Compound & Space group & System & Method & Remark & Result \\
\hline
α-Hg2MoO4 & - & - & PBEsol & - & direction-averaged hole mass mh (harmonic mean) 0.541 m0 \\
RbIBr2 & R-3m & +1.2% [0001] uniaxial strain & LDA & - & direction-averaged hole mass mh (harmonic mean) 1.576 m0; E_strain 0.194 meV atom⁻¹; axial stress under uniaxial loading (tensile positive) 0.102 GPa \\
PbB2ZrO6 & R-3 & - & LDA & - & direction-averaged hole mass mh (harmonic mean) 2.173 m0 \\
C5FeS5 & C2/c & - & LDA & - & direction-averaged hole mass mh (harmonic mean) 1.851 m0 \\
Ag2HfSeO6 & Fm-3m & - & TASK & doubtful & direction-averaged hole mass mh (harmonic mean) 2.131 m0 \\
MgV2O5 & Cmcm & +2.4% uniaxial strain along [001] & r2SCAN & doubtful & direction-averaged hole mass mh (harmonic mean) 5.199 m0 \\
Cu4ScInAl2S4Se4 & C2 & +2% biaxial strain parallel to (100) & GLLB-SC & doubtful & direction-averaged hole mass mh (harmonic mean) 0.927 m0 \\
W4S3Se5 & Pm & -0.8% biaxial strain in the (001) plane & MS2 & - & direction-averaged hole mass mh (harmonic mean) 0.833 m0 \\
ZnHgV2O7 & C2 & ordered C2 structure with 33% unlike-atom pairs & PBEsol & - & direction-averaged hole mass mh (harmonic mean) 2.195 m0; median photon energy hν for optical transitions 5.233 eV; energy difference ΔE with respect to the C2 arrangement having 100% dissimilar-atom pairs 25.45 meV atom⁻¹ \\
cubic Cs2AgBiBr6 & - & +1.2% biaxial strain parallel to (001) & SCAN & - & direction-averaged hole mass mh (harmonic mean) 0.350 m0; E_strain 1.303 meV atom⁻¹; average in-plane normal stress (+ tensile, − compressive) 0.537 GPa \\
ScInS2 & P6_3/mmc & - & LDA & - & direction-averaged hole mass mh (harmonic mean) 0.283 m0 \\
post-aragonite CaCO3 & - & - & LAK & - & direction-averaged hole mass mh (harmonic mean) 1.441 m0 \\
BaMoO4 & I4_1/amd & - & r2SCAN+rVV10 & doubtful & direction-averaged hole mass mh (harmonic mean) 2.616 m0 \\
Zr3Pt2NiGe3 & P3m1 & +1% biaxial strain parallel to (11-20) & PBEsol & - & direction-averaged hole mass mh (harmonic mean) 0.501 m0; E_strain 2.963 meV atom⁻¹; average in-plane normal stress (+ tensile, − compressive) 2.548 GPa \\
LaMnSbO6 & P312 & at p = 6 GPa & HSE06 & doubtful & direction-averaged hole mass mh (harmonic mean) 2.696 m0 \\
SrCuSF & P4/nmm & -3.6% uniaxial strain along [001] & PBEsol+D3(BJ) & doubtful & direction-averaged hole mass mh (harmonic mean) 0.853 m0 \\
TaNb2VO10 & Cm & at p = 8 GPa & MS2 & - & direction-averaged hole mass mh (harmonic mean) 1.840 m0 \\
Cd2Be4Se3Te3 & P3m1 & - & r2SCAN & - & direction-averaged hole mass mh (harmonic mean) 0.404 m0 \\
Rb2InAsBr6 & R-3 & - & r2SCAN & - & direction-averaged hole mass mh (harmonic mean) 0.035 m0 \\
Be3Mg3SeTe5 & P3m1 & - & LDA & - & direction-averaged hole mass mh (harmonic mean) 0.503 m0 \\
Ta4Co5P5 & I-4 & at p = 4 GPa & PBEsol & - & direction-averaged hole mass mh (harmonic mean) 2.392 m0 \\
Cd2TiO4 & P4322 & - & PBEsol & doubtful & direction-averaged hole mass mh (harmonic mean) 1.280 m0 \\
C10H8Br2F2N2Pd & P-1 & at 0.5 GPa & HSE06 & doubtful & direction-averaged hole mass mh (harmonic mean) 1.969 m0 \\
Na2AlH5 & P4/mmm & (110) in-plane biaxial strain of +3.6%, no out-of-plane cell relaxation & LDA & - & direction-averaged hole mass mh (harmonic mean) 0.871 m0; median photon energy hν for optical transitions 6.407 eV; E_strain 5.261 meV atom⁻¹; average in-plane normal stress (+ tensile, − compressive) 2.407 GPa \\
BaSi7P10 & P1 & +1.6% biaxial strain in the (001) plane & PBEsol & doubtful & direction-averaged hole mass mh (harmonic mean) 1.036 m0 \\
Cu2GaAlS4 & I-4 & +1.5% [110] uniaxial strain & PBEsol & - & direction-averaged hole mass mh (harmonic mean) 0.500 m0; E_strain 1.203 meV atom⁻¹; axial stress under uniaxial loading (tensile positive) 1.490 GPa \\
Zn2SnGeN4 & Pmn2_1 & +2.25% biaxial strain parallel to (010) & GLLB-SC & - & direction-averaged hole mass mh (harmonic mean) 0.352 m0 \\
Na2SiN2 & C2/m & using the Na2CN2 cell parameters & MGGAC & - & direction-averaged hole mass mh (harmonic mean) 1.558 m0 \\
MgZn7Te8 & I-42m & - & r2SCAN & - & direction-averaged hole mass mh (harmonic mean) 0.251 m0 \\
Al4BPAs4 & Imm2 & - & TASK & - & direction-averaged hole mass mh (harmonic mean) 0.312 m0 \\
YHfTaO6 & P-31c & - & vdW-DF-cx & doubtful & direction-averaged hole mass mh (harmonic mean) 1.525 m0 \\
TeI & P-1 & - & r2SCAN+D3(BJ) & - & direction-averaged hole mass mh (harmonic mean) 1.067 m0 \\